Computed values

revPBE predicts that RhCuAl<sub>4</sub> [P4/mmm, #123] has a DOS within ~0.2 eV of E<sub>F</sub> of 0.464 states/eV per atom.
DFT-PBEsol predicts that Na<sub>2</sub>Mg<sub>2</sub>CTe [Pmm2, #25] (remark: doubtful) has a DOS within ~0.2 eV of E<sub>F</sub> of 0.050 states/eV per atom.